DFT (r2SCAN) gives Cr3S4 [Fd-3m] an average Cr Bader charge of 1.33 e and an average S Bader charge of -1.00 e.